formula  space group  case  theory  remark  workfunction [eV]
Hf2PdCu2  P4/mbm  (101) surface, 12.3 Å film  HISS  -  3.7
Zr2CrN3 (0 0 1)  Immm  film thickness 9.3 Å  DFT-LDA  -  3.3
Mg2Au2Ag (1 0 0)  P4/mbm  film thickness 11.2 Å  HISS  -  3.9
SrLaPd2As2 (11-20)  P-3m1  film thickness 4.3 Å  r2SCAN meta-GGA  -  3.9
Ca2CuO3 (1 0 0)  Immm  film thickness 4.8 Å  HSE06 hybrid DFT  -  3.6
orthorhombic perovskite SmScO3 (1 0 0)  -  film thickness 5.7 Å  DFT (PBEsol)  -  4.7
Ta2MoN3 (10-11)  P-62m  film thickness 9.7 Å  DFT (PBEsol)  -  4.1
SrPtGe3 (1 0 0)  I4mm  film thickness 6.7 Å  DFT (PBEsol)  -  4.0
Au5Zn2 (0 0 1)  C2/c  film thickness 11.0 Å  r2SCAN+D3(BJ)-ATM  -  4.7
HfTaAu (1 0 0)  P4/nmm  film thickness 10.3 Å  mBEEF  -  3.9
Ti4Mo  I4/m  (101) surface, 8.7 Å film  r2SCAN+D3(BJ)-ATM  -  3.7
ordered Zr0.75Ti0.25Rh (1 1 0)  P4/mmm  film thickness 11.0 Å  TM  -  4.0
Cu2InSi  P21/m  (001) surface, 12.5 Å film  N12  -  3.5
YPd2Sn (10-10)  P63/mmc  film thickness 3.9 Å  HSE06 hybrid DFT  -  3.5
SrMgPdGe2 (1 0 0)  I-4m2  film thickness 8.6 Å  r2SCAN meta-GGA  -  3.5
MoPt2 (1 1 0)  Immm  film thickness 9.0 Å  r2SCAN meta-GGA  -  5.3
Sc2Rh3Ga (10-10)  P-3m1  film thickness 7.6 Å  r2SCAN meta-GGA  -  3.8
BaFeSi3  -  (100) film, ~8 Å thick, indexed on the ordered crystal's axes, outermost Fe replaced by Co  r2SCAN meta-GGA  -  3.1
Ca5Au4In (1 1 0)  P4/mmm  film thickness 10.1 Å  r2SCAN meta-GGA  -  2.9
ZrAg4  -  (110) film, roughly 14 Å in thickness, a {210} face of the cubic parent, outermost silver substituted with copper  r2SCAN meta-GGA  -  4.7
EuAgSeF  -  (101) film, about 11 Å thick, with Te for the outermost Se  DFT (PBEsol)  doubtful  3.8
TiNb  -  (110) film, approximately 10 Å thick, with Ga on the outermost Nb sites  r2SCAN meta-GGA  -  4.1
Be2Hf (11-20)  P6/mmm  film thickness 15.1 Å  r2SCAN meta-GGA  -  4.3
Ag5Al  -  (11-20) film, roughly 9 Å in thickness, a {110} face of the cubic parent, outermost silver substituted with gold  DFT (PBEsol)  -  4.9
SnTe3 (1 0 1)  P4/nmm  film thickness 8.3 Å  DFT (PBEsol)  -  4.6
monoclinic WP2 (0 1 0)  -  film thickness 7.9 Å  optB88-vdW  -  5.2
V3S2  I4/mmm  sheet, number of layers: 1  HSE06+D3(BJ)  -  4.3
CoCrP2  P21/m  (010) surface, 6.1 Å film  DFT (PBEsol)  -  4.8
Au3Ge2 (1 0 0)  P-1  film thickness 4.9 Å  BEEF-vdW  -  5.0
HfAgZn (11-20)  P-6m2  film thickness 9.0 Å  DFT (PBEsol)  -  4.6
Sc4Bi2O (1 0 0)  I4/mmm  film thickness 4.3 Å  DFT (PBEsol)  -  3.5
Ni2AuZn  -  (100) film, ~8 Å thick, indexed on the ordered crystal's axes, outermost Au replaced by Cu  HSE12s  doubtful: the cells may be in different spin or electronic states, so their differences needn't come from the stated change  4.5